Computed values

1. trigonal TaSc2Ba3O9 [P-3m1], neutral Ta_{i} center, 30 atoms per supercell: LDA density of states N(E) averaged over approximately E_F ± 0.4 eV 0.141 states/eV per atom
2. tetragonal GaOs2W [P4/mmm]: r2SCAN density of states N(E) averaged over approximately E_F ± 0.4 eV 0.550 states/eV per atom
3. AgCu2Al2 [P4/mbm]: BLYP density of states N(E) averaged over approximately E_F ± 0.4 eV 0.260 states/eV per atom
4. HfScNi2Al10 [I4/mmm]: r2SCAN density of states N(E) averaged over approximately E_F ± 0.4 eV 0.318 states/eV per atom
5. tetragonal Pt5Ba2Si [I4mm]: r²SCAN+rVV10 density of states N(E) averaged over approximately E_F ± 0.4 eV 0.334 states/eV per atom
6. trigonal Sn2Al3ZnCa3 [P31m], Sb_{Sn} center, substitution level 1/12: BEEF-vdW density of states N(E) averaged over approximately E_F ± 0.4 eV 0.358 states/eV per atom
7. cubic AlCuAgSc [F-43m]: vdW-DF-cx density of states N(E) averaged over approximately E_F ± 0.4 eV 0.408 states/eV per atom
8. tetragonal Ga3Pt4HfCa2 [P-4m2], neutral Hf_{i} center, 30 atoms per supercell: mBEEF density of states N(E) averaged over approximately E_F ± 0.4 eV 0.488 states/eV per atom